First-principles data

Calculations on Al2CrIr2PdTi2 (No. 115) with r2SCAN yield a sizes of spin moments (with spin-orbit coupling, Ti) of 0.30 μB, a sizes of spin moments (with spin-orbit coupling, Cr) of 1.85 μB and a net spin moment (with spin-orbit coupling) of 1.09 μB per formula unit.

Calculations on KNpS3 (No. 221) with r²SCAN+rVV10 yield a sizes of spin moments (with spin-orbit coupling, Np) of 2.10 μB, a sizes of spin moments (with spin-orbit coupling, S) of 0.13 μB and a net spin moment (with spin-orbit coupling) of 1.86 μB per formula unit.

With r2SCAN, we obtain for LiPt2Yb2 (No. 71) a sizes of spin moments (with spin-orbit coupling, Yb) of 0.18 μB.

With r2SCAN, we obtain for NbNpO4 (No. 15) a sizes of spin moments (with spin-orbit coupling, Np) of 3.23 μB.

Calculations on GdS4SiTl (No. 4) with r²SCAN+rVV10 yield a sizes of spin moments (with spin-orbit coupling, Gd) of 6.95 μB.

Calculations on Au5Ni (No. 12) with r2SCAN yield a sizes of spin moments (with spin-orbit coupling, Ni) of 0.63 μB.

With r2SCAN, we obtain for Hf2Co2Ga (Immm) a sizes of spin moments (with spin-orbit coupling, Co) of 0.95 μB and a net spin moment (with spin-orbit coupling) of 1.54 μB per formula unit.

With r²SCAN+U, we obtain for Ca2O6TaV (No. 2) a sizes of spin moments (with spin-orbit coupling, V) of 1.51 μB.

Calculations on EuO6Pa2 (No. 164) with r2SCAN yield a sizes of spin moments (with spin-orbit coupling, Eu) of 6.40 μB and a net spin moment (with spin-orbit coupling) of 6.82 μB per formula unit.

With r2SCAN, we obtain for Ga2Ni3Pt3 (No. 47) a sizes of spin moments (with spin-orbit coupling, Ni) of 0.57 μB and a net spin moment (with spin-orbit coupling) of 1.78 μB per formula unit.

Calculations on Ir3La2RhSb4 (No. 115) with r2SCAN yield a sizes of spin moments (with spin-orbit coupling, Rh) of 0.38 μB.

Calculations on Tl2CeYS4 (P2/m) with r²SCAN+rVV10 yield a sizes of spin moments (with spin-orbit coupling, Ce) of 0.97 μB and a net spin moment (with spin-orbit coupling) of 0.99 μB per formula unit.